Simulation summary

- the reaction Ru(C6H6)(tmm)* → Ru(cyclo[CCHCHCHCHCH])(tmm)* + H* on Ru(0001), tmm: trimethylenemethane: RPBE//rev-vdW-DF2 transition-state level on the energy profile, with the gas-phase reactant as zero 0.94 eV
- 6.25 cat.% Y + 6.25 cat.% Gd co-doped tetragonal ZrO$_{2}$ (P42/nmc) with compensating O vacancies on 3.12% of O sites, stress-free, one quasi-random Zr28Y2Gd2O62 cell: HSE06 (remark: not checked against measurements; the tetragonal cell is distorted, and is tetragonal only on average) pseudocubic short-axis length 5.129 Å, intermediate pseudocubic lattice parameter 5.134 Å, long-axis lattice parameter of the pseudocubic cell 5.161 Å
- aqueous cleavage of the Si-Si bond of Si(OH)-Si at a corner of a ten-atom cage cut from silicon and capped with H, as on a (111) face (a cluster model of silicon) by water, 3 further explicit waters, in pure water, associative path: r²SCAN-D4/SMD//B3LYP-D4 (remark: this method missed its lab check; in ωB97M-V/SMD it lies below a neighboring minimum, so is no barrier from that side; the vibrations don't confirm a saddle) relative Gibbs energy of TS2 (Si-Si cleavage, 25 °C, separated reactants = 0) 96.9 kJ/mol
- the gas-phase reaction SnCl3(SH) → SnCl3 + SH: ωB97M(2)//PBE0-D3(BJ) (remark: not checked against measurements) bond-breaking enthalpy at 298 K 287.0 kJ/mol
- N dangling bond (backed by two Si and one Al) near the interface of Si$_{3}$N$_{4}$ on the polar faces of Al$_{0.25}$Ga$_{0.75}$N, 1.2 Å into the amorphous Si3N4 from interface 1, the metal face, (0001), of Al0.25Ga0.75N against Si3N4, total charge 0, reaction: N-H + H′2 → N-H′ + HH′: r2SCAN (remark: one path at one site in one model; an end point may not be fully relaxed; more than one step, with one saddle converged; the path dips below its end; not checked against measurements) barrier height for the reverse reaction 1.21 eV
- free-standing SnO$_{2}$(100) thin film (rutile, P42/mnm, 6 cation layers), 2×1 cell, with 2 HCl taken up on each face per 30 Å² cell: one-shot HSE06 on r²SCAN+rVV10 orbitals and geometries (remark: not checked against measurements; sensitive to the arrangement of H; a one-shot gap may be too wide; the k-mesh can miss a band edge) E$_{vac}$ − E$_{CBM}$(bulk) averaged over both faces 6.34 eV
- the reaction Ti(N(CH3)2)4* → Ti(CH3NCH2)(N(CH3)2)3* + H* on Si-terminated C54-TiSi2(111) precovered with 8.8 Si per nm², 1.82 nm² cell: RPBE//rev-vdW-DF2 (remark: the barrier may be far too high, as the path may not begin at the reactant's lowest pose; the search may have missed a lower arrangement of the layer; the clean surface was searched harder than the layer; it binds differently on the clean surface) ΔE$_{TS}$ relative to the clean surface (gas-phase reference for both) -0.54 eV
- gaseous WFCl5⁺, doublet, cation of: pentachlorofluorotungsten: ωB97X-D3(BJ) Hirshfeld partial charge on tungsten 0.66 e, Hirshfeld partial charge on fluorine -0.13 e, lowest Cl Hirshfeld atomic charge 0.04 e, highest q$_{Hirshfeld}$ among the Cl atoms 0.11 e, Hirshfeld ρ$_{s}$(W) 0.01, Hirshfeld ρ$_{s}$(F) 0.00
- N_i at the CoSi$_{2}$(111)/Ti(0001) CSL interface (Si-terminated CoSi$_{2}$), one solute atom per 0.86 nm², matched at 7:12 surface cells, rotated by 10.9°, Ti strained by -2.2% and -2.2%: r2SCAN (remark: not checked against measurements; an idealized interface, with no sites tried inside the Ti; the partner has distorted; the host has moments that may be an artifact; the interface was relaxed in a higher electronic state) ground-state-site segregation energy from an interstitial site in bulk CoSi$_{2}$ (negative if energetically favourable) -5.75 eV
- SiI$_{2}$CH$_{2}$CHCH$_{2}$* decomposition to CH$_{2}$CHCH$_{2}$* + SiI$_{2}$* on an Si-terminated PtSi(011) slab with axes labelled so that b < a < c: optB88-vdW//rev-vdW-DF2 (remark: the same calculation in rev-vdW-DF2 missed its lab check; a lower path, on which other bonds change too, may exist) forward activation barrier from the adsorbed reactant 1.26 eV
- anatase TiO$_{2}$(101) following replacement of oxygen by bromine on the bare surface, 5.2 O/nm² removed and 2 Br added per O, 1.16 nm² cell: r²SCAN+rVV10 (remark: a rebuilt layer, which a real surface needn't reach) energy of the highest occupied electronic state in the slab's upper half, with the vacuum level at zero -7.54 eV, LUMO level of the upper half of the slab relative to vacuum -6.05 eV
- gas-phase dipolar dissociation e⁻ + W(CO)$_{2}$(NH$_{3}$) → W(CO)$_{2}$⁻ + NH$_{3}$⁺ + e⁻: CCSD(T)//ωB97X-D3(BJ) (remark: not checked against measurements) thermochemical reaction threshold ΔE(0 K) 9.84 eV
- a free-standing (001) film of 6 cation layers cut from tetragonal (P42/nmc) ZrO2, indexed on a 3.6 × 3.6 × 5.2 Å cell, with 2 × (O added as a peroxide) on each face per 26 Å² cell: r²SCAN+rVV10 (remark: not checked against measurements) mean interplanar spacing of cation planes 1 and 2 over both film surfaces, indexed from each surface inwards 2.558 Å, mean interplanar spacing of cation planes 2 and 3 over both film surfaces, indexed from each surface inwards 2.604 Å, mean interplanar spacing of cation planes 3 and 4 over both film surfaces, indexed from each surface inwards 2.602 Å
- stack of α-In2Se3-type Ga2Se3 (fourfold side down), α-In2Se3-type Ga2Se3 (fourfold side up) and α-In2Se3-type Ga2Se3 (fourfold side up) (bottom to top) in AbBcA BaCcB CbAaC stacking, sites lettered from the bottom, anions in capitals: r²SCAN+rVV10 (remark: not checked against measurements) lattice constant (fixed at the monolayer value) 3.776 Å, magnitude of the electrostatic potential step across a lone α-In2Se3-type Ga2Se3 layer on this lattice 1.285 V, per-interface interlayer cohesive energy 16.46 meV Å⁻², potential step (top vacuum minus bottom vacuum) 1242.7 mV, vertical electric polarisation P_2D (upwards taken as positive) 11.003 pC/m
- the aqueous oxidation of the Ge-Si bond of Ge(OSiH3)3-SiH3 (a cluster model of SiGe under its native oxide) by H2O2, 3 further explicit waters, etchant at 1 mol/L, multistep oxidation: LC-ωPBE-D3(BJ)/SMD//B3LYP-D4 (remark: this method missed its lab check; the change with temperature is unreliable; ωB97M-V's barriers for Ge and SiGe are far above those from measured etch rates) log10 of the per-bond transition state theory rate in s⁻¹ at 80 °C in 1 M etchant -3.4
- gaseous Ti(vinyl)(OMe)3⁻, doublet, anion of: trimethoxo(vinyl)titanium: ωB97X-D3(BJ) lowest Hirshfeld spin density on a single methoxy group 0.01, highest sum of Hirshfeld atomic spin populations over one methoxido ligand 0.04
- underdense amorphous InGaZnO$_{4}$ of density 5.24 g/cm³, In atom (bonded to 4 O; to 5 O without the defect; 2.19 Å from the defect) at an O vacancy (charge 0; the missing O was bonded to 2 In and 2 Zn; nearest metals In at 1.8 Å, In at 2.2 Å, Zn at 2.5 Å and Zn at 2.6 Å): HSE06 on r²SCAN geometries (remark: such values missed their lab check, which had only other elements; a learned potential made the glass) quadrupole coupling constant C_Q of ¹¹⁵In -162 MHz
- IrAl (Pm-3m), unsupported Ø 0.83 nm nanowire with [100] axial orientation, made, 12 atoms per repeat, as Al6Ir6: RPBE on rescaled r²SCAN geometries (remark: not checked against measurements) E − E$_{bulk}$ per atom at 0 K 0.883 eV per atom, effective surface energy γ$_{eff}$ at 0 K (excess energy per nominal area) 2.13 J/m2
- amorphous multicomponent oxide with In, Ga and Zn cations in a mole ratio of 3:1:2, O atom (neighbours Zn at 2.01 Å (which has 4 O), In at 2.14 Å (5 O), In at 2.21 Å (6 O), In at 2.23 Å (5 O)), defect-free, quenched sample 4, 1 eV broadening, energy scale calibrated to ZnO's measured peak: r²SCAN with a full core hole (remark: such values missed their lab check; a learned potential made the glass) oxygen K-edge XAS onset (0.25 Mb cross-section threshold) 531.42 eV, O K-edge XAS intensity-weighted average energy (IWAE, 528–548 eV) 538.18 eV, photon energy of the 1st of 3 absorption maxima at the oxygen K edge 532.7 eV, photon energy of O K-edge absorption peak 2 of 3 537.3 eV, oxygen K-edge NEXAFS peak position (3rd peak out of 3) 540.1 eV
- clean W(110) surface, reaction Hf(NEtMe)4 → C12H31HfN4* + H* (by C-H scission; Hf(NEtMe)4 = tetrakis(ethylmethylamido)hafnium) at a full inhibitor layer of acetylacetone (enol) (bound by Hacac → C5H7O2* + ½ H2; 2.7 per nm²), less one molecule per cell,, 1.48 nm² cell, gas at 10 Pa: transition-state theory on r²SCAN+rVV10 (remark: not checked against measurements; an unconfirmed saddle; other bonds change too; with estimated vibrations) decadic logarithm of the reverse reaction rate constant, k in s⁻¹, at 250 °C 2.4
- amorphous In-Ga-Zn oxide (In:Ga:Zn = 2:1:1), O atom (bonded to 3 In and 1 Ga; 3.79 Å from the defect) at an O vacancy holding two H (charge +2; as one H on metal and a hydroxyl; the missing O was bonded to 3 In and 1 Zn; nearest metals Zn at 1.8 Å, In at 2.1 Å, In at 2.4 Å, In at 2.4 Å and Ga at 3.8 Å): HSE06 on r²SCAN geometries (remark: such values missed their lab check; a learned potential made the glass; the sign means little, as η is near 1) C_Q (e²qQ/h) of ¹⁷O 1.43 MHz
- amorphous multicomponent oxide with In, Ga and Zn cations in a mole ratio of 10:1:1, O atom (neighbours In at 2.11 Å (which has 6 O), In at 2.12 Å (4 O), Zn at 2.13 Å (4 O), In at 2.28 Å (3 O); 3.35 Å from the defect) at an O vacancy (charge 0; the missing O was bonded to 3 In; nearest metals In at 1.3 Å, In at 1.9 Å, In at 2.5 Å, In at 3.6 Å and In at 3.6 Å), 1 eV broadening, energy scale calibrated to ZnO's measured peak: LAK with a full core hole on r²SCAN geometries (remark: such values missed their lab check; a learned potential made the glass; includes a lasting rearrangement of the glass) oxygen K-edge XAS onset (0.25 Mb cross-section threshold) 531.42 eV, O K-edge XAS intensity-weighted average energy (IWAE, 528–548 eV) 538.07 eV, photon energy of the 1st of 2 absorption maxima at the oxygen K edge 533.1 eV, photon energy of O K-edge absorption peak 2 of 2 538.2 eV
- clean Ir(111) surface, Sn atom (in Cl3Sn; bonded to 3 Cl, and to Ir of the surface) of reacted SnCl4 (split into Cl3Sn (on Ir) and Cl (on Ir)), coverage 0.98 per nm²: PBEsol ΔSCF on r²SCAN+rVV10 geometries (remark: not checked against measurements; other products may be lower) Sn 3d5/2 chemical shift from tin bonded to 4 Cl in the free SnCl$_{4}$ molecule, vacuum-referenced by adding the adsorbate-free surface's work function -3.72 eV
- the reaction MoH2(EtCp)2(g) + 14 H2O2(g) → Mo(s) + 14 CO2(g) + 24 H2(g): ωB97M(2) with measured sublimation enthalpies (remark: the same calculation in ωB97M-V missed its lab check) reaction enthalpy at 298 K -38.86 eV